DFT results

## α-Al₂O₃(0001) (hydroxylated, bridging OH: 15.3 nm⁻²), band of the Mo-Cl stretch of Cl bonded to Mo (the lower in wavenumber of 2 such; one mode per cell) at the reacting site after the step O-MoCl4* + H2O → O-MoCl3(OH)* + HCl (earlier: MoCl5 binds at O-H and loses Cl as HCl), in-plane cell area of 1.4 nm²
rev-vdW-DF2 results
remark: not checked against measurements; the product may have lower forms; less sure, as it couples to atoms that were held
IR band intensity per simulation cell (electric field along the surface normal): 0.7 km/mol

## α-cristobalite SiO2(101) with 4.9 single silanols per nm², band of the C-C stretch of CH bonded to two C and Hf (the lower in wavenumber of 2 such; one mode per cell) at the reacting site after the step O-Hf(C5H5)(NMe2)2* → O-HfH(C5H5)(NMe2)* + MeN=CH2 (earlier: HfCp(NMe2)3 binds at O-H and loses NMe2 as HNMe2), 1.6 nm² cell
DFT (PBEsol) results
remark: not checked against measurements; the product may have lower forms
IR band intensity per simulation cell (electric field along the surface normal): 0.4 km/mol

## amorphous InGaZnO₄ slab bearing 6.9 OH per square nanometer of surface, band of the antisymmetric Zn-O stretch of O bonded to Al and two Zn (one mode per cell) at the reacting site after the step O-AlCl2* + H2O → O-AlCl(OH)* + HCl (earlier: AlCl3 monomer binds at O-H and loses Cl as HCl), in-plane cell area of 1.2 nm²
DFT (PBEsol) results
remark: not checked against measurements; one small patch, and a learned potential made the glass; the product may have lower forms; rough, from few k-points
integrated IR absorption intensity per cell, summed over both in-plane polarisations: 170 km/mol

## bare Mo(110), band of the W-C stretch of C bonded to three Mo, O and W (one mode per cell) at the reacting site after the step W(CO)6 → W(CO)5* + CO*, 1.1 nm² cell
r2SCAN+rVV10 results
remark: not checked against measurements; the product may have lower forms
IR band intensity per simulation cell (electric field along the surface normal): 0.2 km/mol

## hydroxylated m-HfO₂(1̄11) (2.3 terminal OH and 2.3 μ-OH per nm²), band of the C-H stretch of CH3 bonded to Al and Hf (the higher in wavenumber of 2 such; one mode per cell) at the reacting site after the step O-H* + AlMe3 → O-AlMe2* + CH4, in-plane cell area of 1.3 nm²
DFT (PBEsol) results
remark: not checked against measurements; the product may have lower forms
IR band intensity per simulation cell (electric field along the surface normal): 9.1 km/mol

## (2×2)-O/Ir(111), 0.25 ML in fcc hollow sites, band of the Ir-H stretch of IrH bonded to 9 Ir (one mode per cell) at the reacting site after the step Pt(MeCp)Me3 → C9H15Pt* + H* (Pt(MeCp)Me3 dissociates at a C-H bond of the ring's methyl), in-plane cell area of 1.0 nm²
r2SCAN+rVV10 results
remark: not checked against measurements; the product may have lower forms
IR band intensity per simulation cell (electric field along the surface normal): 1.0 km/mol

## OH-functionalized Si(111) surface with one group bonded to each top-layer Si, band of the Hf-O stretch of O bonded to Hf and Si (mixed with the motion of the slab's own bonds; one mode per cell) at the reacting site after the step O-H* + HfCl4 → O-HfCl3* + HCl, in-plane cell area of 1.2 nm²
rev-vdW-DF2 results
remark: not checked against measurements; an idealized termination; the product may have lower forms
IR band intensity per simulation cell (electric field along the surface normal): 2.7 km/mol

## β-Si3N4(0001) with 6.0 NH2 and 6.0 NH per nm², band of the C-O stretch of CO bonded to Ru (the higher in wavenumber of 2 such; one mode per cell) at the reacting site after the step Ru(dmbd)(CO)3 → Ru(dmbd)(CO)2* + CO (dmbd = 2,3-dimethylbutadiene), 1.5 nm² cell
r2SCAN+rVV10 results
remark: not checked against measurements; the product may have lower forms
IR band intensity per simulation cell (electric field along the surface normal): 1.9 km/mol